Computed values

Task: estimate the PET-OMat-S (machine-learned potential) result for Hf2Ge (I4/mcm) (under biaxial strain of -3% in the (001) plane, other dimensions fixed).
Answer: energy relative to the unstrained structure 36.83 meV/atom and average in-plane stress (σ_xx + σ_yy)/2 (tensile > 0) -10.55 GPa